Formula & Symmetry & Functional & Remark & Result \\
\hline
Sr$_2$HgMoO$_6$ & I4/m & WC & - & calculated E$_g$ 1.47 eV \\
Ga$_2$Al$_3$O$_8$ & C2/m & PBEsol & without LO-TO splitting & highest phonon wavenumber at q = 0 (without LO–TO splitting) 758 cm⁻¹ \\
AlInSi$_2$S$_6$ & Cm & rVV10 & - & volume 21.6 Å3/atom \\
Zr$_4$AlAsN$_2$ & P-6m2 & PET-MAD-S 1.6 (machine-learned potential) & - & elastic modulus C$_{44}$ 128.8 GPa; VRH Poisson's ratio 0.220; polycrystalline longitudinal sound velocity 6.586 km/s; speed of sound (shear waves, polycrystal) 3.946 km/s; Debye temperature from elastic constants 514.1 K \\